compound  symmetry  case  theory  remark  result  measured
A15 V3Au  Pm-3n  -0.5% uniaxial strain along [001]  r²SCAN  -  electronic DOS in a window of about ±0.2 eV centered on the Fermi energy 1.594 states/eV per atom; elastic strain energy 0.402 meV atom⁻¹; uniaxial stress (tension positive) -1.691 GPa  -
Al5B2P2As5  R3m  +3% biaxial strain in the (0001) plane  r²SCAN  -  me* 0.27 m_e  -
TiIr2Ga  I4/mmm  uniaxial [001] strain of -1%  PBEsol  -  electronic DOS in a window of about ±0.2 eV centered on the Fermi energy 0.249 states/eV per atom; mean Fermi velocity ⟨vF⟩ 7.293 10⁵ m/s; elastic strain energy 1.042 meV atom⁻¹; uniaxial stress (tension positive) -2.439 GPa  -
Ga2SeS  P2/m  uniaxial [010] strain of +1%  PBEsol  -  longest Ga bond length in the first coordination shell 2.524 Å; mean ε_trans -0.423 %  -
Y4Ag3Zn  P4/mmm  -  r²SCAN  -  electronic DOS in a window of about ±0.2 eV centered on the Fermi energy 0.636 states/eV per atom  -
InFeGaF6  C2  -  HSE06  -  maximum site-projected spin moment 3.636 Bohr magnetons  -
AgCN  P6mm  -  PBEsol+D3(BJ)  doubtful: it relaxed to a cell whose proportions differ from the given one's by over 8%  V/N 15.4 Å³ per atom  -
NiPdIn2  Pmm2  -  r²SCAN+rVV10  -  electronic DOS in a window of about ±0.4 eV centered on the Fermi energy 0.387 states/eV per atom  -
bcc Sb  -  2 GPa  GW (G₀W₀@PBE)  -  calculated bandgap energy 0.00 eV  Sb (amorphous) at ambient pressure: band gap 0.1 eV
RbAg2TlSe2  P-3m1  P-3m1 order with 25% unlike pairs  PBEsol  -  V/N 26.7 Å³ per atom  -
VFeCoGa  F-43m  uniaxial [001] strain of -1.6%  PBEsol+SOC  -  electronic DOS in a window of about ±0.2 eV centered on the Fermi energy 0.813 states/eV per atom; maximum site-projected spin moment 0.537 Bohr magnetons; maximum absolute local orbital moment 0.009 Bohr magnetons  -
Pb4Cd2Se5Te  P-3m1  -  vdW-DF3-opt2  -  V/N 27.9 Å³ per atom  -